## In₃GaSe₃S₃ (P1, triclinic)
rVV10 results
remark: doubtful
electronic density of states near the Fermi level (within about 0.4 eV): 0.034 states/eV per atom

## RuNiSi₄ (P4/mmm, tetragonal)
revPBE results
electronic density of states near the Fermi level (within about 0.4 eV): 0.358 states/eV per atom

## RuNi₆Al₇ (P4/mmm, tetragonal)
GGA-PBEsol results
electronic density of states near the Fermi level (within about 0.4 eV): 0.448 states/eV per atom

## LiFeP (P4/nmm, tetragonal), neutral vacant Fe site (VFe), simulation box of 24 atoms
r²SCAN results
electronic density of states near the Fermi level (within about 0.4 eV): 0.423 states/eV per atom

## Co3Al8 (C2/m)
GGA-PBE results
electronic density of states near the Fermi level (within about 0.4 eV): 0.414 states/eV per atom

## Ga₃N₂As (P3m1, trigonal)
LAK results
electronic density of states near the Fermi level (within about 0.4 eV): 0.077 states/eV per atom

## BiCu (P6₃/mmc, hexagonal), neutral Cu-on-Bi antisite (CuBi), simulation box of 32 atoms
PBE+D4 results
electronic density of states near the Fermi level (within about 0.4 eV): 0.400 states/eV per atom

## Pt₄S₄Se₃Te (P1, triclinic)
LAK results
electronic density of states near the Fermi level (within about 0.4 eV): 0.125 states/eV per atom

## Bi2Ta3NbGe4Sb2 (I4mm)
GGA-PBEsol results
electronic density of states near the Fermi level (within about 0.4 eV): 0.304 states/eV per atom
mixing enthalpy with respect to P4mm BiNb₂Ge₂Sb and P4mm BiTa₂Ge₂Sb: -2.708 meV atom⁻¹

## Zn₃Ti₂Ge₃ (C2/m, monoclinic)
DFT-LDA results
electronic density of states near the Fermi level (within about 0.4 eV): 0.406 states/eV per atom

## TiNbRu₄Al₂ (R3̄m, rhombohedral)
r2SCAN+D3(BJ)+SOC results
remark: doubtful
electronic density of states near the Fermi level (within about 0.4 eV): 0.453 states/eV per atom

## cobalt monoaluminide (C2/m, monoclinic), neutral Co-on-Al antisite (CoAl), simulation box of 36 atoms
r²SCAN results
electronic density of states near the Fermi level (within about 0.4 eV): 0.606 states/eV per atom
degree of spin polarisation around EF: -33.47 %
total spin magnetic moment of the cell: 17.72 μ_B
highest spin moment of any atom: 1.990 μ_B

## tetragonal rutile vanadium(IV) oxide, Cr on the vanadium site (Cr_V), sublattice concentration 1/8
DFT-LDA results
electronic density of states near the Fermi level (within about 0.4 eV): 0.648 states/eV per atom
degree of spin polarisation around EF: -9.32 %
total spin magnetic moment of the cell: 1.222 μ_B
highest spin moment of any atom: 1.789 μ_B

## SnMoS₂Se₂ (P3m1, trigonal)
DFT-LDA results
electronic density of states near the Fermi level (within about 0.4 eV): 0.222 states/eV per atom

## Co2Al5 (P63/mmc)
TPSS results
remark: doubtful: the average over energy may be far from the value at the Fermi level itself, and can even change the other way
electronic density of states near the Fermi level (within about 0.4 eV): 0.280 states/eV per atom

## rhenium (P6₃/mmc, hexagonal), neutral Re self-interstitial (Reᵢ), simulation box of 36 atoms
SCAN results
electronic density of states near the Fermi level (within about 0.4 eV): 0.682 states/eV per atom